DFT results

## LaPdGa in P-6m2, no. 187
AM05 results
density of states within about 0.2 eV of the Fermi level: 0.797 states/eV per atom
mean Fermi velocity: 4.345 10⁵ m/s

## Cd2SnCuO4 in Imm2, no. 44
r²SCAN+rVV10 results
density of states within about 0.2 eV of the Fermi level: 0.259 states/eV per atom

## Pd4Ag5 in C2/m, -1.5% biaxial strain in the (001) plane
GGA-PBEsol results
density of states within about 0.2 eV of the Fermi level: 0.345 states/eV per atom
energy relative to the unstrained cell: 4.465 meV/atom
mean in-plane stress, positive in tension: -3.072 GPa

## Co4LiIn3 in P4/mmm, no. 123
PBEsol+SOC results
density of states within about 0.2 eV of the Fermi level: 0.872 states/eV per atom
largest spin moment on one atom: 1.261 μB
largest orbital moment on one atom, in size: 0.105 μB

## CaSc2Pt3 in P4/mmm, no. 123
GGA-PBEsol results
density of states within about 0.2 eV of the Fermi level: 0.542 states/eV per atom

## V2CoNiSi2 in P-4m2, no. 115, biaxially strained by -1% in the (001) plane
optB88-vdW results
density of states within about 0.2 eV of the Fermi level: 1.068 states/eV per atom
largest spin moment on one atom: 0.268 μB

## CaCuO2 in P21/m, no. 11
r2SCAN meta-GGA results
density of states within about 0.2 eV of the Fermi level: 0.231 states/eV per atom

## Sc3Ru2Ga in P4/mmm, no. 123, biaxially strained by +1% in the (001) plane
r2SCAN meta-GGA results
density of states within about 0.2 eV of the Fermi level: 0.463 states/eV per atom
energy relative to the unstrained cell: 2.329 meV/atom
mean in-plane stress, positive in tension: 1.975 GPa

## Y4Hf3 in I4/mmm, no. 139, (001) biaxial strain, ε_∥ = +3%, ε_⊥ = 0
r2SCAN meta-GGA results
remark: doubtful: the average over energy may be far from the value at the Fermi level itself, and can even change the other way
density of states within about 0.2 eV of the Fermi level: 1.645 states/eV per atom

## MoRe2B4 in Immm, no. 71
GGA-PBEsol results
density of states within about 0.2 eV of the Fermi level: 0.538 states/eV per atom

## CaVCrB6 in Imm2, no. 44, biaxially strained by +0.8% in the (001) plane
HSE06 hybrid DFT results
density of states within about 0.2 eV of the Fermi level: 0.292 states/eV per atom
energy relative to the unstrained cell: 1.709 meV/atom
mean in-plane stress, positive in tension: 3.627 GPa

## SrNiAl2 in Cmcm, no. 63
r2SCAN meta-GGA results
density of states within about 0.2 eV of the Fermi level: 0.469 states/eV per atom